CaLaAu2 (space group Fm-3m) by HSE06 => volume 25.6 Å³ per atom
Hf4LiCu (space group Cmmm) by HSE06 => formation energy 0.01 eV per atom
rhombohedral aluminum carbide by r2SCAN => lowest optical phonon at the zone centre (negative if imaginary) 178.0 cm⁻¹, mean lattice thermal conductivity at 300 K 29.21 W/(m K), lattice thermal conductivity across the c axis at 300 K 29.90 W/(m K), lattice thermal conductivity along the c axis at 300 K 27.85 W/(m K), mean lattice thermal conductivity at 300 K with a single isotope of each element 29.27 W/(m K)
Al3P2As (space group Imm2), (001) biaxial strain, ε = -0.8% by PBEsol => volume 21.1 Å³ per atom
CoAg4Sn (space group C2/m) by r2SCAN => formation energy 0.18 eV per atom
YSeI (space group Pmmn) by SCAN+rVV10 (remark: doubtful) => hole mass (harmonic mean over directions) 0.857 m_e
AlB2-type HfB2 (space group P6/mmm), +1.5% biaxial strain in the (10-10) plane by PBEsol (remark: without LO-TO splitting) => highest zone-center phonon 832 cm⁻¹
Y4Au3Zn (space group P4/mmm) by PET-MAD-S 1.6 (machine-learned potential) => shear modulus (Hill average) 31.00 GPa, Young's modulus (Hill average) 81.92 GPa, elastic constant C11 117.4 GPa, elastic constant C12 57.51 GPa, elastic constant C13 56.90 GPa, elastic constant C33 110.7 GPa
CuCdHgAs2O8 (space group P1) by PBEsol+U => magnetic moment 0.08 μB per atom
Pb3Nb2O8 (space group R-3m), using the Ba3Nb2O8 cell parameters by GW (G0W0@HSE06) => calculated band gap 4.67 eV; vs experimental value: unstrained Pb3Nb2O8 (phase not stated): band gap = 2.72 eV
CoPtMn (space group Imm2) by PET-OMat-S (machine-learned potential) => volume 12.0 Å³ per atom
WCrB2 (space group Amm2) by AM05 (remark: doubtful: it includes the strain energy of another functional's geometry) => formation energy -0.51 eV per atom
CdPt2Si2 (space group C2/m) by HSE06 (remark: without LO-TO splitting) => highest zone-center phonon 406 cm⁻¹
Rb3Br2Cl (space group Cmcm), on the lattice of Cs3Br2Cl by r2SCAN (remark: without LO-TO splitting) => highest zone-center phonon 90 cm⁻¹
ordered PbSnSe0.5Te1.5 (space group R3m), (0001) biaxial strain, ε = -0.5% by r2SCAN => lowest optical phonon at the zone centre (negative if imaginary) 16.65 cm⁻¹
Cd3Hg3Se2TeS3 (space group Cm) by r2SCAN => density 6.446 g/cm³, mean distance to the nearest neighbour 2.593 Å, lattice constant a 15.92 Å, lattice constant b 4.324 Å, lattice constant c 10.26 Å, β of the conventional cell 105.6 °